Simulation summary

Formula; Symmetry; Functional; Remark; Net magnetic moment [μB per atom]
OTi8; P-3m1; r2SCAN; -; 0.00
Ge3RhSr; I4mm; r2SCAN; -; 0.00
CrO7SbTb2; Imma; r2SCAN+U; "4f moments left out; the magnetic order is undecided"; 0.27
N6TaTi5; C2/m; r2SCAN; -; 0.00
CoK2O4; Pnma; r2SCAN; -; 0.00
LiNOSi; Pca2_1; r2SCAN; -; 0.00
orthorhombic Ba2Cu3LaO7; -; r2SCAN; -; 0.00
CuGa2Ta; I4/mmm; r2SCAN; -; 0.00
Mg2SnSiP4; I-4; r2SCAN; -; 0.00
HfCl4; P2/c; r2SCAN+rVV10; -; 0.00
HfZrN; P3m1; r2SCAN; -; 0.07
Ir3RhS6Sn6; R-3; r2SCAN; -; 0.00
B3BeTaW3; Pmm2; r2SCAN; -; 0.00
Hf2Ga3; Fdd2; r2SCAN; -; 0.00
AgLi7Mg48O64Sc8; I4/mmm; r2SCAN; -; 0.00
LiSe8Zr4; R-3m; r2SCAN; -; 0.00
Sr2InOsO6; P21/c; r2SCAN; -; 0.00
Ca2Pt4Zn3; Cmce; r2SCAN; -; 0.00
Ca2FGeNaO4; Pnma; HSE06; -; 0.00
CO15Zn16; Cm; B3LYP; -; 0.00
S3TaTl; Pnma; r2SCAN; -; 0.00
Al7N16RhTi8; P-1; r2SCAN; the magnetic order is undecided; 0.00
Al3CoY10; P6_3/mmc; r2SCAN+rVV10; the magnetic order is undecided; 0.09
OsSbTe; P2_1/c; r2SCANh; -; 0.00
Al2MgZr; P4/mmm; r2SCAN; -; 0.00
AlTa8; I4/mmm; r2SCAN; -; 0.00
HgMnO6Te; P312; HSE06; the magnetic order is undecided; 0.00
BaCaO9P2V; P2_1/c; r2SCAN+U; the magnetic order is undecided; 0.07
Cd2CuGaS4; Cm; HSE06; -; 0.00
GaLaOS2; Pbcm; r2SCAN; -; 0.00
AgNa5O4; C2/m; r2SCAN; -; 0.00
ScZr; P-6m2; r2SCAN; -; 0.14